Calculated properties

| formula | case | theory | remark | mean reaction energy (from zero up to this coverage) [eV] | mean reaction energy (from 1.5 per nm² up to this coverage) [eV] |
|---|---|---|---|---|---|
| hydroxylated β-Ga2O3(010) (5.8 terminal and 5.8 bridging OH/nm²) after adsorption of 2.9 HF/nm² | reaction HF(g) → HF(surface, split or whole), 1.37 nm^2 surface supercell | r2SCAN+rVV10 | not checked against measurements; the starting surface has a lower form | -1.42 | -1.32 |